DD-PBE0 on HSE06 geometries run on alpha-Al2O3, yttrium-lanthanum pair (Y_{Al}–La_{Al}), charge -1, spin 1/2, about C1 symmetry, nucleus: Y with 7 O at 2.08 to 3.04 Å, part of the defect and with the most spin (remark: hardly checked against measurements for such a metal; the orbital term is left out, and may be large; the isotropic part lacks core polarization) finished: isotropic part of the ⁸⁹Y hyperfine tensor = -88.8 MHz, ⁸⁹Y dipolar hyperfine coupling constant T (A∥ = A_iso + 2T) = -7.63 MHz
DD-RSH-CAM run on cubic Ga3AlP4 (space group P-43m), iron substituting for gallium, an ordered alloy (remark: this method missed its lab check) finished: highest thermodynamically stable charge state = 0.00 e, lowest stable charge state = -1 e
DFT-HSE06 run on an As vacancy near the interface of Al2O3 on Ga-terminated GaAs(001), 4.7 Å into the GaAs from interface 1, the upper cation-terminated (001) face of GaAs against Al2O3, at a site bonded to 4 Ga (remark: one site in one model; this method missed its lab check) finished: A_iso(69Ga) of the atom with the highest spin population, q = 0 = 2050.0 MHz
r2SCAN+rVV10//rev-vdW-DF2 run on surface reaction Ta(CH3O)5(NH)(ads) → Ta(CH3OH)(CH3O)4N(ads) on N-terminated ε-TaN(10-11) (remark: this method puts whole depositions too far uphill) finished: ΔE_rxn (species adsorbed separately) = 0.65 eV
r2SCAN with HSE06 band edges run on luzonite Ga3AlAs4, tungsten substituting for gallium, an ordered alloy, in the growth that favours it most, with chemical potentials relative to the elements of 0 eV for W and -0.75 eV for Ga (remark: not converged with the cell's size; not checked against measurements) finished: E_f(q = +2, E_F = E_VBM) = 2.17 eV
DFT-r2SCAN run on monoclinic HfO2 (space group P21/c), nitrogen-titanium pair (N_{i}–Ti_{Hf}), charge +1, atom: Ti with 1 N at 2.01 Å and 7 O at 2.04 to 2.17 Å, part of the defect finished: Ti Bader charge q (ground state) = 2.22 e
HSE06 on r2SCAN geometries run on amorphous oxide of In and Zn in the atomic ratio 1:5, In atom (bonded to 5 O; to 4 O without the defect; 2.88 Å from the defect) at interstitial H (charge +1; as a hydroxyl; nearest metals Zn at 2.4 Å, Zn at 2.4 Å, Zn at 2.5 Å, In at 2.7 Å and Zn at 2.7 Å) (remark: such values missed their lab check, which had only other elements; a learned potential made the glass) finished: QCC C_Q for In-115 = -297 MHz
r2SCAN+rVV10 run on (101)-oriented alpha-cristobalite SiO2 with 4.9 Q3 Si-OH surface sites per nm², band of the bend of OH bonded to Si (mixed with the Si-O stretch of OH bonded to Si; motion of the slab's own bonds; one mode per cell) at the reacting site before the step O-H* + Si(nPr)Cl3 → O-Si(nPr)Cl2* + HCl, 1.6 nm² cell (remark: such values missed their lab check in r2SCAN+rVV10) finished: harmonic frequency = 983 1/cm
RPBE//rev-vdW-DF2 run on reaction Ru(CH2CHCHCH2)(PhEt)* + O* → Ru(cyclo[C(CH2CH2)CHCHCHCHCH])(CH2CHCHCH2)* + OH* on Ru(10-15) precovered with 5.9 O per nm², 1.69 nm² cell, PhEt: ethylbenzene (remark: the layer rearranges into a higher form than its reference, and a lower one may exist; the search may have missed a lower arrangement of the layer; further bonds break past the saddle) finished: activation barrier with respect to the separately adsorbed reactants = 2.11 eV
DD-RSH-CAM run on tetragonal InAlP2 (space group P-4m2), rhodium substituting for aluminum finished: nearest-neighbor Rh-P distance (charge state +2) = 2.26 angstrom, displacement of Rh from the lattice site in charge state +2 = 0.00 angstrom, nearest-neighbor Rh-P distance (charge state +1) = 2.29 angstrom, displacement of Rh from the lattice site in charge state +1 = 0.12 angstrom, nearest-neighbor Rh-P distance (charge state 0) = 2.30 angstrom, displacement of Rh from the lattice site in charge state 0 = 0.28 angstrom
r2SCAN + T-matrix and Boltzmann transport run on β-Ga2O3 (space group C2/m), interstitial N, neutral, 1 unpaired electron, 1e20 defects/cm³ (remark: this method missed its lab check; leaves out scattering by the defect's spin or reorientation; the longest shear waves are probably too slow) finished: mean phonon-defect scattering rate at 1 THz (force-constant perturbation only) = 0.21 ns⁻¹
HSE06 on r2SCAN geometries run on SiGe (F-43m) with 6.25% of the Ge atoms replaced by S (1.5×10²¹ cm⁻³), ordered alloy, periodic array of neutral dopants, at the undoped r2SCAN lattice, no spin-orbit coupling (remark: not checked against measurements) finished: calculated band gap of the pristine host = 1.091 eV
r2SCAN-D4/SMD//B3LYP-D4 run on reaction in which ClO⁻ in water oxidizes the silicon–silicon bond of the Si model cluster SiF3-SiH3, 3 further explicit waters, etchant at 1 mol/L, an alternative to the lowest path found, multistep oxidation (remark: this method missed its lab check; rough, as a constrained structure stands in for a saddle; only the oxidant's O transfer was searched, and its Cl transfer may be much faster) finished: ΔG‡ at 25 °C (maximum rise in G from the reactants or any prior minimum) = 43.9 kJ mol⁻¹
PBEsol (partly with r2SCAN force constants) + T-matrix and Boltzmann transport run on rhombohedral ZnInGaO4 (space group R3m), manganese substituting for indium, ordered model, charge +1, 3 unpaired electrons, no free-carrier scattering, 1e20 defects/cm³ (remark: the same calculation in r2SCAN missed its lab check on dopants that give free carriers; the defect's scattering is probably a little low; leaves out scattering by the defect's spin or reorientation; the change in the bonds probably reaches beyond the atoms calculated; the real, disordered material conducts heat much less well) finished: average inverse relaxation time for phonon-defect scattering at 0.5 THz = 0.015 ns⁻¹, average inverse relaxation time for phonon-defect scattering at 1 THz = 0.23 ns⁻¹, average inverse relaxation time for phonon-defect scattering at 1.5 THz = 1.2 ns⁻¹, average inverse relaxation time for phonon-defect scattering at 2 THz = 4.2 ns⁻¹, average inverse relaxation time for phonon-defect scattering at 3 THz = 27 ns⁻¹, average inverse relaxation time for phonon-defect scattering at 4 THz = 59 ns⁻¹
DFT-r2SCAN run on hexagonal MoP (space group P-6m2), manganese diffusing by the vacancy mechanism, on Mo's site, paired with a vacancy of Mo (remark: not checked against measurements) finished: binding energy of the solute–vacancy pair (positive values mean binding) = 0.08 eV
DFT-r2SCAN run on amorphous In-Ga oxide (In:Ga = 1:1), O atom (bonded to 3 In; 2.97 Å from the defect) at an O vacancy holding one H (charge +1; as H on metal; the missing O was bonded to 2 In and 2 Ga; nearest metals Ga at 2.1 Å, In at 2.2 Å, Ga at 2.4 Å, In at 2.9 Å and In at 3.4 Å) (remark: not checked against measurements; a learned potential made the glass; the structure isn't a minimum in HSE06; without the cell's charged background, about 0.2 eV higher per unit of positive charge; with the core hole its sign may differ) finished: ΔE_B(O 1s, initial state) with respect to the pristine-film O average = -0.09 eV, initial-state O 1s core-level binding energy shift relative to the same atom in the defect-free structure = 0.27 eV
r2SCAN+rVV10 on rescaled r2SCAN geometries run on hexagonal Pd2Si (space group P-62m), C trapped at a vacancy of Pd, the lowest of the inequivalent Pd sites, C next to 2 Si and 2 Pd, including the vacancy's formation, C taken from diamond, removed Pd referred to the pure element (remark: not checked against measurements) finished: solution energy E_sol excluding zero-point energy = 3.99 eV
DFT-PBEsol run on Ruddlesden-Popper Ba5Sn4O13, stress-free, space group I4/mmm, the ideal Ruddlesden-Popper cell's axes a ≤ b (remark: the same calculation in r2SCAN+rVV10 missed its lab check; its symmetry isn't settled) finished: frequency of the soft mode polarized along a = 120 1/cm, soft TO mode frequency for E ∥ b = 120 1/cm, soft TO mode frequency for E ∥ c = 131 1/cm, relative weight of the soft mode in the phonon part of the permittivity (E ∥ a) = 0.44, soft-mode share of the b-axis lattice permittivity = 0.44, Δε_soft/ε_ion along c = 0.39
LAK on r2SCAN geometries run on amorphous oxide of Ga and Zn in the atomic ratio 5:1, Ga atom (bonded to 5 O; to 4 O without the defect; 3.80 Å from the defect) at an O vacancy with one H 2.0 Å away (charge -1; as H on metal; the missing O was bonded to 3 Ga; the metals nearest to the vacant site are Ga at 1.2 Å, Ga at 1.5 Å, Ga at 2.9 Å, Ga at 3.3 Å and Ga at 3.5 Å) (remark: such values missed their lab check; a learned potential made the glass; metals trap two of the electrons; includes a lasting rearrangement of the glass) finished: C_Q (e²qQ/h) of ⁷¹Ga = 17.9 MHz
r2SCAN+rVV10 run on bare AlN(10-10), reaction AsH3(g) → AsH2* + H* (dissociative adsorption; AsH2 goes to the Al atom and H to the N atom) at two top atoms that face each other across a trough (bare Al and bare N), 1.23 nm² cell (remark: not checked against measurements) finished: ΔE_ads of the pre-reaction complex (negative when bound) = -0.97 eV, energy change on forming the product from the separated reactants = -1.98 eV
RPBE//rev-vdW-DF2 run on the reaction MoH2(EtCp)2* + O* → MoH2(cyclo[C(CH2CH2)CHCHCHCH])(EtCp)* + OH* on Mo(110) precovered with 9.1 O per nm², 1.75 nm² cell (remark: the clean surface's cell may differ in width) finished: ΔE_TS relative to the clean surface (gas-phase reference for both) = 2.64 eV
HSE06 on r2SCAN geometries run on amorphous oxide of In and Ga in the atomic ratio 1:2, O atom (bonded to 3 Ga; 3.37 Å from the defect) at interstitial H (charge +1; as a hydroxyl; nearest metals Ga at 2.4 Å, Ga at 2.4 Å, Ga at 3.0 Å, Ga at 3.1 Å and In at 3.4 Å) (remark: such values missed their lab check; a learned potential made the glass) finished: oxygen-17 quadrupolar coupling C_Q = 6.55 MHz
DFT (LDA) run on polar orthorhombic (Pca21) Hf0.5Zr0.5O2 with La on 9.38% of the cation sites and V on 9.38% of the cation sites, stress-free, one quasi-random Hf13Zr13La3V3O64 cell finished: mean static dielectric constant at fixed strain = 29.9, ε_a at fixed strain (static, long axis) = 25.1, static dielectric tensor component ε_22 at constant strain = 31.5, static dielectric constant along the polar c axis at fixed strain = 33.2
RPBE on r2SCAN geometries run on HfC (space group Fm-3m), Mn migration by the vacancy mechanism, on Hf's site, paired with a vacancy of Hf (remark: not checked against measurements) finished: binding energy of the solute–vacancy pair (positive values mean binding) = 1.02 eV
DD-RSH-CAM run on orthorhombic Si2CN4 (space group Aea2), bismuth substituting for carbon (remark: this method missed its lab check on levels) finished: PL band width W(300 K) for electron capture by the 0 state = 0.65 eV
DFT-r2SCAN run on Ge, silicon-phosphorus pair (Si_{Ge}–P_{Ge}), at the measured lattice, charge +1, C3v symmetry, atom: the defect's P, with 1 Si and 3 Ge as neighbours finished: largest eigenvalue of the on-site force-constant matrix (all other atoms held fixed) = 11.1 eV/Å², self-force constant along the middle principal axis with the rest of the lattice frozen = 10.6 eV/Å², smallest eigenvalue of the on-site force-constant matrix with all other atoms held fixed = 10.5 eV/Å²
DFT-PBEsol run on cubic Ir (space group Fm-3m), kink in the step along [1-10] on the (110) surface, unreconstructed, from the vicinal (15 17 -3) surface with kinks 8.1 Å apart and terraces 10.2 Å wide, for the Ir atom with 10 neighbours within 3.25 Å finished: atomic shift from the bulk-truncated position perpendicular to the vicinal plane (positive toward the vacuum) = 0.03 angstrom, mean signed deviation of bond lengths from their bulk values = -0.4 %, centre of the occupied d band (ε_d − E_F) = -3.43 eV
rev-vdW-DF2 run on AlH(N(CH3)2)2 adsorbed on Al-terminated D023-ZrAl3(110) finished: vibrational zero-point energy change accompanying adsorption = 0.06 eV, adsorbate net charge from Bader charge analysis = -1.24 e, Δφ on adsorption at 1.47 nm² per adsorbate = -0.73 eV, highest adsorbate normal-mode frequency (harmonic approximation) = 3015 1/cm
ωB97M-V//r2SCAN+rVV10 run on five-coordinate site of α-AlF3(01-12), reaction Al(PEt3)* + 3 F* → Al vacancy + AlF3(PEt3)(g) at a top Al atom (originally bonded to 5 F), 1.92 nm² cell (remark: not checked against measurements) finished: energy change on desorption of the etch product = 5.81 eV
r2SCAN+rVV10 run on ZrO2 (Pca2₁) doped with Ti at 12.5% of the cation sublattice, (111) film at -2% biaxial strain, one quasi-random Zr28Ti4O64 cell finished: mean Ti bond length = 2.016 angstrom
LAK on r2SCAN geometries run on amorphous oxide of In and Zn in the atomic ratio 1:3, O atom (bonded to 4 Zn; 3.01 Å from the defect) at interstitial H (charge -1; as H on metal; nearest metals Zn at 1.6 Å, Zn at 1.9 Å, In at 2.2 Å, Zn at 3.0 Å and Zn at 3.1 Å) (remark: such values missed their lab check; a learned potential made the glass; usually not the lowest form at this charge) finished: oxygen-17 quadrupolar coupling C_Q = -1.79 MHz
DFT-r2SCAN run on rock salt Al0.67Sc0.33N with Zn on 4.17% of the cation sites and Si on 4.17% of the cation sites, stress-free, one quasi-random Al28Sc16Si2Zn2N48 cell (remark: not checked against measurements) finished: unit-cell dimension a = 4.224 angstrom